r²SCAN+rVV10 run on pristine Ru(0001), reaction [C4H9S]* + AlH3(NMe3) → H* + [C4H9S]AlH2(NMe3)* (AlH3(NMe3) = trihydrido(trimethylamine)aluminium) at a full inhibitor layer of butanethiol (bound by BuSH → C4H9S* + ½ H2; 5.7 per nm²), less one molecule per cell,, 1.57 nm² surface unit cell (remark: not checked against measurements; other bonds change too) finished: reaction energy (from the separated reactants to the adsorbed products) = -2.67 eV, reaction energy (from the separated reactants to the separated products) = 0.75 eV
optB88-vdW//r²SCAN+rVV10 run on tungsten (110) surface with an ordered (2×1) oxygen adlayer in three-fold hollows at half-monolayer coverage, reaction Ru(EtCp)2 → C14H17Ru* + H* (by C-H scission, on the surface's metal atoms; Ru(EtCp)2 = bis(ethylcyclopentadienyl)ruthenium) at a full inhibitor layer of aniline (bound by aniline → C6H6N* + ½ H2; 3.5 per nm²), 1.70 nm² surface unit cell (remark: not checked against measurements; the inhibitors move aside, over an unknown barrier) finished: reaction energy (from the separated reactants to the adsorbed products) = 1.59 eV
optB88-vdW//r²SCAN+rVV10 run on amorphous SiO2 with 4.1 OH/nm², reaction O-[C4H12NSi]* + Mo(NMe2)4 → O-Mo(NMe2)3* + [C4H12NSi]NMe2 (Mo(NMe2)4 = tetrakis(dimethylamido)molybdenum) at a full inhibitor layer of bis(dimethylamino)dimethylsilane (bound by SiMe2(NMe2)2 + H* → SiC4H12N* + C2H7N; 2.1 per nm²), 1.45 nm² surface unit cell (remark: not checked against measurements; one patch of a glass that a learned potential made; the slab has a lower form) finished: reaction energy (from the separated reactants to the separated products) = 0.33 eV
rev-vdW-DF2//r²SCAN+rVV10 run on bare amorphous HfO2, reaction Ru(dmbd)(CO)3 → RuC9H10O3* (in which its C bonds to the surface's O; Ru(dmbd)(CO)3 = tricarbonyl(2,3-dimethylbutadiene)ruthenium), 1.19 nm² cell (remark: not checked against measurements; one patch of a glass that a learned potential made) finished: reaction energy (from the separated reactants to the adsorbed products) = -1.19 eV
rev-vdW-DF2//r²SCAN+rVV10 run on bare (100) face of TiN, reaction [C6H5O]* + MoCl5 → Cl* + [C6H5O]MoCl4 at a full inhibitor layer of phenol (bound by phenol → C6H5O* + ½ H2; 5.6 per nm²), less one molecule per cell,, 1.78 nm² surface unit cell (remark: not checked against measurements) finished: reaction energy (from the separated reactants to the separated products) = -0.69 eV
rev-vdW-DF2//r²SCAN+rVV10 run on pristine Cu(110), reaction [C4H9S]* + MoO2Cl2 → Cl* + [C4H9S]MoO2Cl at a full inhibitor layer of butanethiol (bound by BuSH → C4H9S* + ½ H2; 5.6 per nm²), 1.08 nm² surface unit cell (remark: not checked against measurements) finished: reaction energy (from the separated reactants to the adsorbed products) = -0.22 eV, reaction energy (from the separated reactants to the separated products) = 0.68 eV
HSE06-D3(BJ)//r²SCAN+rVV10 run on a-Si3N4 (F: 4.3 nm⁻², NH: 4.3 nm⁻²), reaction Hf(NEtMe)4 → Hf(NEtMe)3* + NEtMe* (opening one of the surface's Si-N bonds; Hf(NEtMe)4 = tetrakis(ethylmethylamido)hafnium), 1.16 nm² surface unit cell (remark: not checked against measurements; its edge-sharing tetrahedra may be unusually reactive; one patch of a glass that a learned potential made; the slab has a lower form) finished: reaction energy (from the separated reactants to the adsorbed products) = -1.61 eV
r²SCAN+rVV10 run on disordered RuO2 layer on Ru(0001), with 3.8 OH per nm² (a model of ruthenium's native oxide), reaction Mo(NtBu)2(NMe2)2 → Mo(NtBu)2(NMe2)* + NMe2* (Mo(NtBu)2(NMe2)2 = bis(tert-butylimido)bis(dimethylamido)molybdenum), 1.57 nm² cell (remark: not checked against measurements; a structure isn't fully relaxed; one patch of a glass that a learned potential made) finished: reaction energy (from the separated reactants to the adsorbed products, with the surface annealed) = -3.14 eV
rev-vdW-DF2//r²SCAN+rVV10 run on amorphous MoO3 with 4.1 OH per nm² (a model of molybdenum's native oxide), reaction Ru(EtCp)2 → C14H17Ru* + H* (by C-H scission; Ru(EtCp)2 = bis(ethylcyclopentadienyl)ruthenium) at a full inhibitor layer of pyridine (bound by pyridine → C5H4N* + H*; 2.0 per nm²), 1.46 nm² cell (remark: not checked against measurements; a structure isn't fully relaxed; its electronic state is in doubt; one patch of a glass that a learned potential made) finished: reaction energy (from the separated reactants to the adsorbed products) = 1.45 eV